Simulation summary

## PbCd2S2Se in P3m1
GGA-PBE results
unit cell dimension a: 4.330 Å
unit-cell parameter c: 11.28 Å
volumetric mass density: 5.214 g/cm3
⟨dNN⟩: 2.649 Å

## PdNa2C2 in P-3m1
rSCAN results
cell volume per atom: 17.8 Å3/atom

## RhRu11 in Amm2, +1.2% biaxial strain in the (010) plane
r²SCAN results
unit cell dimension a: 8.635 Å
length of lattice vector b: 2.683 Å
unit-cell parameter c: 14.23 Å
volumetric mass density: 12.24 g/cm3
⟨dNN⟩: 2.654 Å
shortest Rh nearest-neighbour distance: 2.683 Å

## SnTiCa2O6 in Fm-3m
GGA-PBE results
remark: doubtful
electron effective mass: 2.10 m₀